Computed values

## antifluorite Li2S, -3% axial strain along [111] at fixed cross-section
PBE0@PBE results
computed minimum direct energy gap: 6.149 eV

## H2CdO2 [P-3m1], -1.6% biaxial strain in the (0001) plane
GW (G0W0@PBE) results
computed minimum direct energy gap: 3.880 eV